First-principles data

r2SCAN on HSE06 geometries predicts that the Zr-Y pair (Zr_{Al}–Y_{Al}) in alpha-aluminium oxide (space group No. 167) (charge 0, spin 1/2, about C3 symmetry, nucleus: O with 2 Al at 1.83 to 1.84 Å, 1 Zr at 2.16 Å and 1 Y at 2.28 Å, 2.16 Å from the atom with the most spin, mean of 3 alike) (remark: in a test radical the isotropic part was over 25% off the all-electron value) has an a_iso(¹⁷O) of -8.39 MHz and an A_dip(¹⁷O) (A∥ = A_iso + 2A_dip) of -4.14 MHz.

r²SCAN predicts that a Ga atom (bonded to 4 O; to 5 O without the defect; 2.13 Å from the defect) at interstitial H (charge -1; as a hydroxyl; nearest metals Ga at 2.1 Å, Ga at 2.3 Å, In at 2.4 Å, Zn at 2.7 Å and Zn at 3.2 Å) in amorphous In-Ga-Zn oxide (In:Ga:Zn = 2:3:1) (remark: not checked against measurements; a learned potential made the glass; the structure isn't a minimum in HSE06; metals trap two of the electrons, and in HSE06 such forms are almost never as stable as charge +1; without the cell's charged background, about 0.2 eV higher per unit of positive charge; with the core hole its sign may differ) has a Ga 1s XPS binding energy shift (initial-state approximation) referenced to the mean of all Ga sites in the defect-free film of 0.38 eV and an initial-state ΔBE(Ga 1s) vs. the same atom without the defect of 0.12 eV.

PBE0-D3(BJ) on r2SCAN+rVV10 geometries predicts that the reaction Si-Si + HCl → Si-Cl + H-Si of one molecule with one Si-Si bond in amorphous SiO_x (x = 1.75) in a supercell of composition Si40O70 (cleaving one typical 2.34 Å bond, attacked Si center with 3 O and 1 Si ligands, leaving Si with 3 O and 1 Si, angles to the bond at the leaving atom 102°, 115° and 120°) (remark: the glass is a bond-switching model) has a calculated supercell bandgap at the Γ point prior to insertion of the molecule of 6.54 eV, a calculated Eg (supercell, Γ, pre-reaction complex) of 6.54 eV and a calculated Eg(Γ) of the product cell of 6.71 eV.

optB88-vdW on rev-vdW-DF2 geometries gives an ordered monolayer of the alcohol C12H26O (R-OH → RO* + ½ H2, R = dodecyl) on bare Co(0001) surface (2-molecule cell, 5.44 molecules/nm²) (remark: this kind of calculation missed its lab check; such changes were mostly too negative; noisy by about 0.05 eV) a ΔΦ of -2.05 eV.

RPBE on r2SCAN geometries predicts that Sn on Ti's site in amorphous Ti38B25N37 (mean over sites) (remark: not checked against measurements; a learned potential made the glass; some hops don't start from their lowest state; sites were chosen for an easy hop of the host's atom) has a ΔE‡ for the hop into a neighboring Ti vacancy of 0.25 eV.

RPBE//r2SCAN+rVV10 gives the reaction HF(g) → HF(surface, split or whole) on Si(111)-(2×2) with adatoms and rest atoms and 0.7 HF nm⁻² adsorbed on the initially clean surface (cell area 1.53 nm²) (remark: r2SCAN+rVV10 missed its lab check on metals; a rebuilt layer, which a real surface needn't reach) a mean energy of reaction for building up this coverage from zero of -2.63 eV.

r2SCAN on HSE06 geometries gives Al on C's site next to N on C's site in C (space group Fd-3m) (charge +1, spin 1/2, about Cs symmetry, nucleus: C with 4 C at 1.53 to 1.54 Å, 2.37 Å from the atom with the most spin, mean of 2 alike) (remark: probably depends on the cell's size) a spin-up minus spin-down electron count in the atom's Voronoi cell of 0.023 electrons.

CCSD(T)//ωB97X-D3(BJ) gives the dissociation of gaseous TaF5(AsH3) into TaF5 and AsH3 (remark: not checked against measurements) a ΔE_diss(0 K) of 0.45 eV.

HSE06-D3(BJ)//r2SCAN+rVV10 predicts that the ligand transfer F* + AlH(CH3)2 → H* + AlF(CH3)2, which hands H to a top Al atom (originally bonded to 5 F) on amorphous AlF3 (1.39 nm² cell) (remark: r2SCAN+rVV10 missed its lab check on barriers; a higher saddle may lie on the way; a more strongly bound state lies off this path; one site of one small amorphous model; the barrier may be largely the molecule's release from another site) has an effective activation energy Ea,eff (largest uphill climb from any state to a later one, desorption included) of 1.75 eV.

r2SCAN + a Boltzmann size-effect model gives Ir3Li (space group No. 44) (single-crystalline, (111) top surface, in-plane current with I ⟂ [10-1], specularity parameter p = 0 at all surfaces) (remark: not checked against measurements; its bulk resistivity comes from a calculation that missed its lab check) a ρ(295 K) of a square wire, w = h = 5 nm of 42.9 micro-ohm cm, a ρ(295 K) of a square wire, w = h = 10 nm of 32.4 micro-ohm cm and a ρ(295 K) of a square wire, w = h = 20 nm of 27.1 micro-ohm cm.

r²SCAN predicts that an In atom (bonded to 5 O; 2.75 Å from the defect) at interstitial H (charge +1; as a hydroxyl; nearest metals Ga at 2.3 Å, Ga at 2.5 Å, In at 2.7 Å, In at 2.8 Å and Ga at 3.3 Å) in amorphous In-Ga mixed oxide with a molar In-to-Ga ratio of 1:1 (remark: not checked against measurements; a learned potential made the glass; includes a lasting rearrangement of the glass; without the cell's charged background, about 0.2 eV higher per unit of positive charge; with the core hole its sign may differ) has an In 1s XPS binding energy shift (initial-state approximation) referenced to the mean of all In sites in the defect-free film of 0.29 eV and an initial-state ΔBE(In 1s) vs. the same atom without the defect of 0.11 eV.

r2SCAN+rVV10 predicts that Sn-doped orthorhombic Pbcn HfO2 with 6.25% of cation sites doped (epitaxially strained to the (001) plane of the polar phase at -2% biaxial strain, in its own lowest-energy orientation, single Hf30Sn2O64 SQS) has an average Bader charge of Sn of 2.62 e, an average Bader charge of Hf of 2.74 e and an average Bader charge of O of -1.37 e.

optB88-vdW//rev-vdW-DF2 gives the reaction Rh(MeCp)(chd)* → Rh(cyclo[C(CH2)CHCHCHCH])(chd)* + H* on Rh(111) precovered with 7.6 O per nm² (1.57 nm² cell, chd: 1,3-cyclohexadiene) (remark: the same calculation in rev-vdW-DF2 missed its lab check on clean surfaces' barriers; the layer has a lower arrangement that the search missed; the barrier may be too high, as the path starts above the reactants' lowest state; the layer rearranges into a higher form than its reference, and a lower one may exist; the search may have missed a lower arrangement of the layer; any barrier to entering the layer is left out) a transition-state level on the energy profile, with the gas-phase reactant as zero of -0.23 eV.

r²SCAN gives W diffusing along the Ir(111)/TiN(111) CSL interface (Ti termination) (commensurate 16:13 interface supercell, rotated 13.9°, TiN strained 0.8%/0.8%) (remark: this method missed its lab check; an idealized interface; metastable, as the host can rebuild around the defect) an Em of the W–vacancy complex on Ir sites, ∥ [-101] of 3.16 eV and an Em of the W–vacancy complex on Ir sites, ∥ [1-21] of 3.16 eV.

HSE06 predicts that a Zn atom occupying a Bi lattice site in paraguanajuatite (bismuth triselenide) has a nearest-neighbour Zn–Se distance, charge state -1 of 2.42 Å and a displacement of Zn from the lattice site in charge state -1 of 1.03 Å.

r2SCAN molecular dynamics gives one impact of a neutral 50 eV Ar atom on rearranged form of amorphous Si3N4 with NH2 and NH (incident at 75° from the normal, on a line that passes 0.93 Å from H 0.8 Å below the top and 1.55 Å from N 1.4 Å below the top, slab at 0 K) (remark: not checked against measurements; one trajectory, not a mean; a learned potential made the glass) a residual broken-bond count in the slab of 0.00.

r2SCAN+rVV10 predicts that the reaction O-H* + Sn(NMe2)4 → O-Sn(NMe2)3* + HNMe2 (first ligand exchange) on hydroxylated monoclinic ZrO2 (-111) with a bridging OH density of 4.5 nm⁻² (simulation cell of area 1.33 nm²) has a length of the newly formed Sn–O bond in the product of 2.01 Å.

PBEsol predicts that the polar Pca2₁ phase of Hf0.75Zr0.25O2 with 12.5 cat.% Ga and compensating vacancies on 3.12% of O sites (fully relaxed, one Hf21Zr7Ga4O62 special quasirandom structure (SQS), single-domain, x_1 along the long axis and x_3 along P, with P referenced to fluorite) (remark: not checked against measurements) has a C11 of 306 GPa, a C22 of 352 GPa, a C33 of 356 GPa, a C23 of 122 GPa, a C13 of 93 GPa and a C12 of 119 GPa.

TASK predicts that Ga_Hf defect near the interface between amorphous HfO2 and the amorphous In3GaZn2O8 beneath it (d = 5.8 Å from interface 1 into a-HfO2, local coordination 6 × O) (remark: one site in one model; shallow levels aren't counted) has a q for E_VBM ≤ EF ≤ E_CBM in a-In3GaZn2O8 of -1 e.

DD-PBE0 on HSE06 geometries gives a Hg atom occupying a Mg lattice site in MgO (magnesium monoxide) (charge +2, spin 1, about Oh symmetry, nucleus: Mg with 6 O at 2.05 to 2.16 Å, 3.05 Å from the atom with the most spin, mean of 12 alike) a spin-up minus spin-down electron count in the atom's Voronoi cell of -0.004 electrons.

PBEsol on r2SCAN geometries predicts that vacancy-mediated migration of Ca in ZrSi2 (zirconium disilicide) (space group No. 63) (on Si's site, paired with a Si vacancy, axes c < a < b) (remark: not checked against measurements; activation energies built on it missed their lab check) has an Em along [100] of 1.74 eV, an upper bound on the migration barrier within the (010) plane of 1.80 eV, an upper bound on the migration barrier for three-dimensional diffusion of 2.74 eV and an energy of the highest solute–vacancy exchange transition state above the lowest-energy solute–vacancy pair of 1.74 eV.

HSE06 (partly with r2SCAN force constants) + T-matrix gives a Sc atom occupying an Al lattice site in AlN (aluminium nitride) (charge state q = 0) (remark: not checked against measurements) a minimum resonant phonon-scattering frequency, sharp or broad, from the phase shifts δ(ω) of 5.5 THz.

DD-r2SCAN gives an In atom occupying a Hf lattice site in o-hafnium dioxide (space group No. 29) (total magnetic moment 2 μB for q = +1 and 1 μB for q = 0) (remark: the same atoms are lower as another defect; from an extrapolated curve; such values missed their lab check) a reorganization energy in charge state +1, from the optimized geometry of charge state 0 of 1.19 eV and a Huang–Rhys factor in charge state +1, starting from the geometry of charge state 0 of 37.

r²SCAN gives Ga on Si's site at the C core of the 30° Shockley partial in SiC (space group F-43m) (Burgers vector 1/6⟨112⟩, line along ⟨110⟩, glide plane (111), core structure: glide set, with its core atoms paired along the line, one defect per 12.3 Å of line) a nearest-neighbour distance of Ga in the bulk, charge state -1 of 2.00 Å and a net charge on the gallium atom from Löwdin population analysis, for the bulk defect with total charge -1 of 0.53 e.